formula & space group & system & functional & result \\
\hline
CuSn$_4$AuBi$_4$ & C2 & biaxial ε$_∥$ = +2.4%, (001) plane & PBE+D3(BJ) & calculated band gap 0.00 eV \\
MnRu$_2$Si & Fm-3m & with the lattice vectors of MnCo$_2$Si & GGA-PBEsol & N(E) within ~0.2 eV of E$_F$ 0.524 states/eV per atom; Fermi-surface average of v$_F$ 3.535 10⁵ m/s; spin polarization near the Fermi level 78.50 %; largest atomic spin magnetic moment 2.552 Bohr magnetons \\